Computed values

We ran r2SCAN+U+rVV10 on triclinic MgGe(OH)₆ [No. 1] and found that its magnetic moment per atom is 0.00 μB/atom.